{"formula": "Ga(NO2)(NO3)4", "sg": "I-4", "xc": "DD-RSH-CAM with spin-orbit coupling", "calculated VBM–CBM gap [eV]": 7.9}